Computed values

With transition-state theory on r2SCAN+rVV10, we obtain for the etch step (*Si)SiF3 → *SiF + SiF2(g) (SiF2 leaving) on Si(111), with one H on each top Si atom (1.15 nm² cell) (remark: this method missed its lab check on barriers; the products lie above the transition state) a log10(k [s⁻¹]) of the activated step at 25 °C of -24.4, a log10(k [s⁻¹]) of the activated step at 250 °C of -8.2 and a log10(k [s⁻¹]) of the activated step at 600 °C of 0.4.

Calculations on the reaction Si2H6(g) → SiH3* + SiH3* (dissociative adsorption) at the two atoms of one dimer (bare Si and bare Si) on Si(001)-(2×1) with H on the surrounding sites and one subsurface Ge atom right under the reaction site (surface supercell of 2.36 nm²) with transition-state theory on ωB97M-V//r2SCAN+rVV10 (remark: r2SCAN+rVV10 missed its lab check on barriers) yield a log10(k/s⁻¹) from the adsorbed state at 800 °C of 10.0 and a log10(k/s⁻¹) from the adsorbed state at 1000 °C of 10.4.